compound  space group  functional  result
TaBaF7  P21/m, monoclinic  r2SCAN  average partial charge on barium by Bader partitioning 1.79 e; average partial charge on tantalum by Bader partitioning 3.29 e; average partial charge on fluorine by Bader partitioning -0.73 e
ZrHI3  Ima2, orthorhombic  r2SCAN+rVV10  average partial charge on zirconium by Bader partitioning 2.00 e; average partial charge on hydrogen by Bader partitioning -0.53 e; average partial charge on iodine by Bader partitioning -0.49 e
NiHfSc  Pnma, orthorhombic  r2SCAN  average partial charge on scandium by Bader partitioning 1.43 e; average partial charge on hafnium by Bader partitioning 0.99 e; average partial charge on nickel by Bader partitioning -2.42 e
ordered CaAu2Sn0.5Ge1.5  P-4m2, tetragonal  r2SCAN  average partial charge on calcium by Bader partitioning 1.47 e; average partial charge on gold by Bader partitioning -0.90 e; average partial charge on tin by Bader partitioning 0.44 e; average partial charge on germanium by Bader partitioning 0.07 e
InZnPdHf  F-43m, cubic  r2SCAN  average partial charge on hafnium by Bader partitioning 1.51 e; average partial charge on palladium by Bader partitioning -1.25 e; average partial charge on zinc by Bader partitioning -0.40 e; average partial charge on indium by Bader partitioning 0.14 e
Y8GeTe4Se3  R-3m, rhombohedral  r2SCAN+rVV10  average partial charge on yttrium by Bader partitioning 1.67 e; average partial charge on germanium by Bader partitioning -2.31 e; average partial charge on tellurium by Bader partitioning -1.47 e; average partial charge on selenium by Bader partitioning -1.72 e
ScRuRhAl  F-43m  r2SCAN  average partial charge on scandium by Bader partitioning 1.55 e; average partial charge on ruthenium by Bader partitioning -1.60 e; average partial charge on rhodium by Bader partitioning -1.63 e; average partial charge on aluminum by Bader partitioning 1.68 e
Bi5MnPr3  P63/mcm, hexagonal  r2SCAN+rVV10  average partial charge on praseodymium by Bader partitioning 1.43 e; average partial charge on manganese by Bader partitioning 0.66 e; average partial charge on bismuth by Bader partitioning -0.99 e
Na2CO3  C2/m  r2SCAN  average partial charge on sodium by Bader partitioning 0.89 e; average partial charge on carbon by Bader partitioning 2.33 e; average partial charge on oxygen by Bader partitioning -1.37 e
Nb2HfC3  P-3m1, trigonal  r2SCAN  average partial charge on hafnium by Bader partitioning 2.06 e; average partial charge on niobium by Bader partitioning 1.85 e; average partial charge on carbon by Bader partitioning -1.92 e
Cu4Pt3  R3, rhombohedral  r2SCAN  average partial charge on platinum by Bader partitioning -0.40 e; average partial charge on copper by Bader partitioning 0.30 e
Rh3CoV2  Cmmm, orthorhombic  r2SCAN  average partial charge on vanadium by Bader partitioning 1.18 e; average partial charge on cobalt by Bader partitioning 0.05 e; average partial charge on rhodium by Bader partitioning -0.80 e
Ag8SeS2  C2/m  r2SCAN  average partial charge on silver by Bader partitioning 0.25 e; average partial charge on selenium by Bader partitioning -0.56 e; average partial charge on sulfur by Bader partitioning -0.71 e
NiAgSe3  C2/m, monoclinic  r2SCAN  average partial charge on silver by Bader partitioning 0.33 e; average partial charge on nickel by Bader partitioning 0.54 e; average partial charge on selenium by Bader partitioning -0.29 e
AlZnZr4N2  P-6m2, hexagonal  r2SCAN  average partial charge on zirconium by Bader partitioning 1.51 e; average partial charge on zinc by Bader partitioning -1.15 e; average partial charge on aluminum by Bader partitioning -0.96 e; average partial charge on nitrogen by Bader partitioning -1.96 e
Cu3AgF9  P21, monoclinic  r2SCAN+U  average partial charge on silver by Bader partitioning 1.29 e; average partial charge on copper by Bader partitioning 1.58 e; average partial charge on fluorine by Bader partitioning -0.67 e